| crystal | symmetry | theory | intermediate-to-maximum principal plasma frequency ratio | α_sol (flat surface) [%] | daylight transmittance at a film thickness of 10 nm [%] | quasi-static Q_LSPR (−ε_1/ε_2) at 633 nm | power reflection coefficient at 633 nm [%] | polarised reflectance contrast ΔR at 633 nm [points] |
|---|---|---|---|---|---|---|---|---|
| Li4Bi3 | Pmmm | DFT-r2SCAN | 0.53 | 31 | 42 | 1.27 | 63 | 69 |